Crystal & Space group & Case & Functional & Result & experimental value \\
\hline
YSGG (Y$_3$Sc$_2$Ga$_3$O$_{12}$) & - & - & GGA-PBEsol & net magnetization 0.00 Bohr magnetons per atom & - \\
LiAuAl$_2$ (210) & Fm$\bar{3}$m, No. 225 & - & r²SCAN & specific surface energy 0.59 J/m2 & - \\
BaSrCa$_4$Ru$_8$Si$_8$ & P4/mmm, No. 123 & - & r²SCAN & net magnetization 0.00 Bohr magnetons per atom & - \\
Fe5As4 & I4/m & - & r²SCAN & shear modulus 52 GPa; modulus of elasticity in tension 131 GPa & - \\
SrLaGa3O7 & Cmm2 & (311) surface & r²SCAN & specific surface energy 1.13 J/m2 & - \\
LaO(NO$_3$) & Pcca, No. 54 & (010)-oriented surface & r²SCAN & ionisation energy I at the semilocal level 8.40 eV; semilocal EA 4.94 eV & - \\
ScGa$_2$RhO$_6$ & P2$_1$/m, No. 11 & - & r²SCAN & D$_{calc}$ 5.59 g cm⁻³; decomposition energy (negative if stable) 23 meV/atom; cohesion energy 5.43 eV atom⁻¹ & - \\
Sc2NiGe6 & Cmmm & - & r²SCAN & ΔH$_f$ -0.44 eV atom⁻¹ & - \\
In$_2$TiO$_5$ & Cmcm, No. 63 & - & HSE & theoretical minimum vertical gap between the valence and conduction bands 4.52 eV; theoretical energy gap including spin-orbit interaction 4.20 eV; D$_{calc}$ 5.60 g cm⁻³; decomposition energy (negative if stable) 56 meV/atom & In2TiO5 (Pnma): density 6280 kg/m³ \\
Sc$_2$GeSe$_4$ & R$\bar{3}$m, No. 166 & - & r2SCAN+rVV10 & ΔH$_f$ -1.38 eV atom⁻¹ & - \\
Mg7Zn10As2Te14 & Fmm2 & - & DD-r2SCANH with spin-orbit coupling & bandgap difference (lowest direct − fundamental, DD-r2SCANH) 0.02 eV & - \\
Cd$_2$Mn$_3$O$_8$ & C2/m, No. 12 & - & r2SCAN+U & bulk modulus 157 GPa & - \\